With r2SCAN+rVV10, we obtain for a Sc5O6(131) slab (space group C2/m) a work function φ of 2.5 eV. Calculations on the (110) surface of Y3In5 (space group Cmcm) with r²SCAN yield a work function φ of 4.0 eV. Calculations on a CdTi3N2(10-12) slab (space group P6_3/mmc) with r²SCAN yield a work function φ of 3.5 eV. With r²SCAN, we obtain for the (151) surface of Sc5Te2 (space group Cmcm) a work function φ of 3.3 eV. Calculations on the (101) surface of Sc6Ni2Ge (space group Immm) (no spin) with r²SCAN yield a work function φ of 3.7 eV. Calculations on a Th5Rh2(40-1) slab (space group C2/c) with r²SCAN yield a work function φ of 3.0 eV. Calculations on an Y2RhZn(10-1) slab (space group P2_1/m) with r²SCAN yield a work function φ of 3.3 eV. With r²SCAN, we obtain for the (110) surface of Nb6OsAl (space group Pm-3) a work function φ of 4.0 eV. With r2SCAN+rVV10, we obtain for an Y2Cu2Ag(310) slab (space group P4/mbm) a work function φ of 3.7 eV. Calculations on the (001) surface of Zr3Si (space group P42/n) with r²SCAN yield a work function φ of 3.8 eV. Calculations on the (10-12) surface of Sc4GeN3 (space group P63/mmc) with r²SCAN yield a work function φ of 3.1 eV. With r²SCAN, we obtain for an Y3In(10-11) slab (space group P6_3/mmc) a work function φ of 3.1 eV.